Simulation summary

With vdW-DF-cx, we obtain for L10 IrTi (-2.4% uniaxial strain along [001], other dimensions held) a mean density of states in a window of roughly ±0.2 eV centred on E_F of 0.962 states/eV per atom, an average v_F of 4.275 10⁵ m/s and a uniaxial stress σ (positive in tension) of -9.198 GPa.
With LDA, we obtain for AlCoRuV [P4mm, tetragonal] (on the lattice of VRuCoGa) a mean density of states in a window of roughly ±0.2 eV centred on E_F of 1.078 states/eV per atom, an average v_F of 1.837 10⁵ m/s and a maximum local spin moment of 0.000 μB.
Calculations on Hg2STe [P4/mmm, tetragonal] with r2SCAN yield a mean density of states in a window of roughly ±0.2 eV centred on E_F of 0.477 states/eV per atom and an average v_F of 6.217 10⁵ m/s.
Calculations on Hf3Rh [Pm-3n] with BLYP yield a mean density of states in a window of roughly ±0.2 eV centred on E_F of 1.264 states/eV per atom.
With vdW-DF2, we obtain for As2Te5 [C2/m] (+2% biaxial strain in the (100) plane) a mean density of states in a window of roughly ±0.2 eV centred on E_F of 0.145 states/eV per atom.
With MVS, we obtain for Au3BiSe4 [I-42m, tetragonal] a mean density of states in a window of roughly ±0.2 eV centred on E_F of 0.623 states/eV per atom.
Calculations on Mo4W3 [Fmm2, orthorhombic] (at 2 GPa) with PBEsol yield a mean density of states in a window of roughly ±0.2 eV centred on E_F of 0.577 states/eV per atom.
With OFR2, we obtain for D019 InNi3 (spins ferromagnetic) a mean density of states in a window of roughly ±0.2 eV centred on E_F of 0.956 states/eV per atom, a near-E_F spin polarization of -55.90 % and a maximum local spin moment of 0.229 μB.